Simulation summary

| crystal | space group | system | theory | mean transverse strain [%] |
|---|---|---|---|---|
| TiZrCN | #160 | uniaxially strained by -2.4% along [1$\bar{1}$00] | r2SCAN meta-GGA | 0.535 |
| Fe$_3$Sn$_2$ | #166 | uniaxially strained by +3% along [0001] | DFT (PBEsol) | -0.474 |
| ZnCN$_2$ | #166 | uniaxially strained by +1% along [1$\bar{1}$00] | r2SCAN+rVV10 | -0.247 |
| ScNiCr$_2$O$_6$ | #146 | uniaxially strained by -1.2% along [11$\bar{2}$0] | r2SCAN meta-GGA | 0.447 |
| ordered Ga$_{1.5}$Al$_{1.5}$N$_2$P | #156 | uniaxially strained by -4.5% along [11$\bar{2}$0] | r2SCAN meta-GGA | 1.078 |
| AmOCl | #129 | uniaxially strained by +1.5% along [110] | DFT (PBEsol) | -0.479 |
| trigonal BaSi$_2$ | #164 | uniaxially strained by +0.8% along [11$\bar{2}$0] | r2SCAN meta-GGA | -0.225 |
| Pb$_7$SSe$_5$Te | #160 | uniaxially strained by +3% along [0001] | r2SCAN meta-GGA | -0.987 |
| Ti$_3$RuZn$_2$ | #123 | uniaxially strained by +2% along [001] | r2SCAN meta-GGA | -0.642 |
| Rb$_3$Cs$_3$Cd$_6$AsP$_5$ | #157 | uniaxially strained by -1.5% along [1$\bar{1}$00] | HSE06 hybrid DFT | 0.364 |
| V5CoSi2 | P-4m2 | +1.2% uniaxial strain along [110] | r2SCAN meta-GGA | -0.278 |
| BaCaMnCoO$_5$ | #139 | uniaxially strained by +1% along [001] | r2SCAN meta-GGA | -0.015 |
| CoNi$_2$InSb | #187 | uniaxially strained by -1.5% along [1$\bar{1}$00] | r2SCAN meta-GGA | 0.546 |
| K$_4$Na$_2$SbBi | #187 | uniaxially strained by -2.4% along [1$\bar{1}$00] | HSE06 hybrid DFT | 0.591 |
| ilmenite-type ZnSnO$_3$ | #148 | uniaxially strained by +1% along [0001] | r2SCAN meta-GGA | -0.225 |
| V$_2$Sn$_3$S$_6$Se$_4$ | #156 | uniaxially strained by +2% along [11$\bar{2}$0] | r2SCAN+D3(BJ) | -0.680 |
| Mg$_3$BN$_3$ | #123 | uniaxially strained by +1% along [001] | HSE06 hybrid DFT | -0.161 |
| TiCo$_2$Al$_2$ | #160 | uniaxially strained by -3% along [0001] | DFT (PBEsol) | 1.190 |
| Ti$_4$ZnRh | #129 | uniaxially strained by +0.75% along [110] | r2SCAN meta-GGA | -0.256 |
| ordered Ta$_{0.5}$Nb$_{0.5}$MnNi$_2$ | #123 | uniaxially strained by -0.5% along [001] | r2SCAN meta-GGA | 0.196 |
| gamma TiAl | - | uniaxially strained by +1% along [001] | r2SCAN meta-GGA | -0.302 |
| LaF$_3$ | #194 | uniaxially strained by -2% along [0001] | DFT (PBEsol) | 0.410 |
| CsCuCoS2 | I-4m2 | +1.5% uniaxial strain along [001] | DFT (PBEsol) | -0.342 |
| Co$_6$PtPd | #123 | uniaxially strained by +1.2% along [110] | DFT (PBEsol) | -0.331 |